Calculated properties

## TiTa₂Nb₂Ru₅ in P4/mmm
DFT (LDA) results
density of states N(E) averaged over approximately EF ± 0.2 eV: 0.902 states/eV per atom